Simulation summary

With HSE06 ΔSCF, we obtain for a Si atom (bonded to 1 F at 1.59 Å and 3 C at 1.86 to 1.89 Å; bonded to the added F; 0.8 Å into the 4H-SiC from the interface at the Si face (0001) of 4H-SiC) at a Si dangling bond (backed by three C) with added F (charge 0; 0.1 Å into the 4H-SiC from the interface at the Si face (0001) of 4H-SiC) in a stack of SiO$_{2}$ on the basal planes of 4H-SiC (remark: atoms' shifts narrowly missed their lab check; one small model of the interface; the frozen core made Si's shifts 12% too large in test molecules) a Si 2p CLS vs. the mean BE inside defect-free 4H-SiC of 0.77 eV.

Calculations on tetrakis(dimethylamido)zirconium adsorbed on a full inhibitor layer of acetylacetone (enol) (bound by Hacac → C5H7O2* + ½ H2; 2.7 per nm²), less one molecule per cell, on Cu (111), bare (supercell area of 1.48 nm²) with r2SCAN+rVV10 (remark: the inhibitors move aside, over an unknown barrier) yield a closest approach of the molecule's N to any surface Cu atom of 2.05 Å, a closest approach of the molecule's Zr to any surface Cu atom of 2.87 Å, a z(Zr, precursor) − z(top heavy atom, undisturbed layer) of -1.0 Å and a net Bader charge of the adsorbed molecule of 0.02 e.

Calculations on a surface W atom (bonded to 10 W, and to Hf of the adsorbate; level with the adsorbate-free surface's top heavy atom) beside intact adsorbed HfCl4 on bare W(110) (coverage 0.88 per nm²) with r2SCAN+rVV10 yield a shortest W–W bond of 2.65 Å, a max. W-W bond distance of 3.27 Å and a substrate–adsorbate bond distance d(W–Hf) of 2.76 Å.

With CCSD(T) with measured sublimation enthalpies, we obtain for the reaction MoHCp(CO)3(g) + 5 NH3(g) → Mo(s) + 5 HCN(g) + 3 CO(g) + 8 H2(g) a heat of reaction at 298 K (ΔH) of 9.13 eV.

With r2SCAN on r2SCAN+rVV10 geometries, we obtain for one N2 molecule in hydrogenated silicon nitride glass (SiN:H, H atomic fraction 20%) represented by Si$_{44}$N$_{62}$H$_{26}$ (energetically preferred site in one glass model, centered 2.1 Å from the nearest atom of the unperturbed network, closest approach N–H at 1.99 Å) (remark: not checked against measurements; the glass is a bond-switching model; for the intact gas, which may also react with the glass) a binding energy of the dissolved species in the host (free gas as zero, negative if bound) of 0.60 eV.

With rev-vdW-DF2//r2SCAN+rVV10, we obtain for the reaction Ru(tmm)(CO)3 → Ru(tmm)(CO)2* + CO (Ru(tmm)(CO)3 = tricarbonyl(trimethylenemethane)ruthenium) at a full inhibitor layer of acetic acid (bound by AcOH + OH* → C2H3O2* + H2O; 3.4 per nm²) on amorphous SiO2 with 4.1 OH per nm² (1.45 nm² cell) (remark: not checked against measurements; one patch of a glass that a learned potential made; the slab has a lower form) a final-state energy with products adsorbed, relative to reactants at infinite separation of 1.07 eV and a ΔE$_{r}$ for non-interacting reactants going to non-interacting products of 1.31 eV.

Calculations on Cl at an interstitial site in amorphous In-Ga-Zn oxide (In:Ga:Zn = 2:2:1 at. ratio) (site where the -1 charge state is a chloride anion, Cl coordinated to three In atoms at 2.61, 2.62 and 2.90 Å, E$_{F}$ at the conduction band edge, with respect to 1/2 Cl$_{2}$) with DFT-HSE06 (remark: a learned potential made the glass; not checked against measurements; one site in one model) yield a ΔE$_{f}$ (charge -1) of -0.48 eV.

Calculations on the reaction TiClI(g) + e⁻ → TiCl⁺(g) + I(g) + 2e⁻ with CCSD(T)//ωB97X-D3(BJ) (remark: not checked against measurements) yield a thermodynamic threshold (T = 0 K) of 10.69 eV.

Calculations on a regular Hf-O bond near the interface of amorphous HfO2 on amorphous InGaZn4O7 (1.7 Å into the amorphous HfO2 from interface 2, total charge 0, reaction: among the atoms of Hf-O + HF, a step that breaks In-F, Zn-F, Hf-O, Hf-O and O-H and forms Zn-O, O-H, Hf-F and Hf-F) with DFT-r2SCAN (remark: one path at one site in one model; a more direct path may be much lower; may include a change elsewhere in the stack; not checked against measurements) yield an E$_{a}$,fwd of 1.91 eV and a reverse reaction barrier of 0.95 eV.

Calculations on the initial uptake of Si2H6 with no inhibitor on dimerized Si(100) (2×1) with one Si-H bond on every dimer atom vs. a-SiO$_{2}$ with [OH] = 4.1 nm⁻² (precursor supplied at 10 Pa) with transition-state theory on rev-vdW-DF2//r2SCAN+rVV10 (no better than guessing on published processes) (remark: this method missed its lab check on sticking probabilities; first steps on ideal surfaces, not a film's selectivity; one patch of a glass that a learned potential made; the slab has a lower form; this approach missed its lab check on selectivity) yield a log10 relative uptake rate (H-terminated Si vs. SiO$_{2}$, 400 °C) of -4.7, a log10 relative uptake rate (H-terminated Si vs. SiO$_{2}$, 500 °C) of -3.9 and a log10 relative uptake rate (H-terminated Si vs. SiO$_{2}$, 600 °C) of -3.4.

With r2SCAN ΔSCF, we obtain for the nearest metal to an H on metal at an O vacancy holding one H (charge +1) in amorphous InGaZnO$_{4}$ (remark: not checked against measurements; a learned potential made the glass; some sites aren't minima in HSE06; some sites include a lasting rearrangement of the glass) a 1σ spread of the In 3d core-level binding-energy shift over 9 sites where that atom is In of 0.25 eV and a 1σ spread of the Zn 2p core-level binding-energy shift over 17 sites where that atom is Zn of 0.35 eV.

Calculations on cleavage of free WO(OH)⁺ into W(OH) and O with the charge retained on the O fragment with ωB97M-V//ωB97X-D3(BJ) (remark: not checked against measurements; a ground state's spin is unsure) yield an energy of dissociation at 0 K of 13.13 eV.

Calculations on the gas-phase reaction ZrH(OMe)3 → ZrH(OMe)2 + OMe with a collision-limit estimate on ωB97M-V//PBE0-D3(BJ) (remark: not checked against measurements) yield an upper-bound log10 k(p→∞) at 200 °C, with k in s⁻¹ of -35.1, an upper-bound log10 k(p→∞) at 300 °C, with k in s⁻¹ of -25.5 and an upper-bound log10 k(p→∞) at 400 °C, with k in s⁻¹ of -18.8.

With PW6B95-D3(BJ)//ωB97X-D3(BJ), we obtain for the gas-phase protolysis NiCp2 + HCl → NiCpCl + CpH (remark: the same calculation in ωB97M-V missed its lab check on transition metals' reaction enthalpies) a heat of reaction ΔH at 298 K of 11.9 kJ mol⁻¹.

Calculations on the reaction Al(C2H5)(EtCp)* → Al(C2H5)* + (EtCp)* on Al/Co-terminated CoAl(110) with harmonic transition-state theory on optB88-vdW//rev-vdW-DF2 (remark: the same calculation in rev-vdW-DF2 missed its lab check on barriers; the saddle has no imaginary mode on a rigid slab) yield a log10 of the reverse rate constant in s⁻¹ at 300 °C, per site at unit coverages of 7.5.

With transition-state theory on HSE06-D3(BJ)//r2SCAN+rVV10, we obtain for bis(ethylcyclopentadienyl)ruthenium adsorbed on a full inhibitor layer of aniline (bound by aniline + OH* → C6H6N* + H2O; 3.6 per nm²), less one molecule per cell, on wurtzite CoO(0001) with 5.7 bridging OH per nm² (a model of cobalt's native oxide) (1.40 nm² cell, gas at 10 Pa) (remark: not checked against measurements; the reference layer relaxed to a lower form; with estimated vibrations) a log10 θ$_{eq}$ of the intact molecule at 250 °C, neglecting reactions of -4.5.